Computed values

AlCl3 adsorbed on Al/Ir-terminated IrAl(110) precovered with 3.9 Al per nm², 1.02 nm² cell by rev-vdW-DF2 (remark: this method missed its lab check on clean surfaces; it may split as it lands) -> adsorption energy (negative if bound) -2.10 eV, change in adsorption energy from the clean surface (positive if weaker) -0.02 eV